crystal & symmetry & system & functional & result \\
\hline
Ge$_2$Ga$_2$Te$_5$ & P$\bar{3}$m1 & - & revTPSS & near-Fermi-level density of states (DOS, window half-width ≈ 0.2 eV) 0.356 states/eV per atom \\
CoS & P4/nmm & using the FeS cell parameters & PBE+D3(BJ) & mean nearest-neighbour distance 2.168 Å; mean bond length between the Co site and its 4 nearest neighbours 2.168 Å \\
TiTaC$_2$ & R$\bar{3}$m & - & PBEsol & near-Fermi-level density of states (DOS, window half-width ≈ 0.2 eV) 0.294 states/eV per atom; average Fermi velocity 6.832 10⁵ m/s \\
3R-CuAlO$_2$ & - & biaxially strained by -1.6% in the (0001) plane & PBEsol & out-of-plane strain ε$_⊥$ for the (0001) orientation 0.515 % \\
Bi$_2$Se & I4$_1$/amd & - & PET-OMAD-S (machine-learned potential) & E$_f$ -0.15 eV per atom \\
HfMo & Cmmm & - & MACE-MPA-0 (machine-learned potential) & E$_f$ 0.06 eV per atom \\
TaNb$_2$P$_3$ & Imm2 & - & PBEsol & E$_f$ -1.07 eV per atom \\
ordered In$_{0.5}$Al$_{0.5}$Sb & R3m & uniaxial strain ∥ [0001]: -3% & GW (G0W0@PBE) & computed bandgap 0.79 eV \\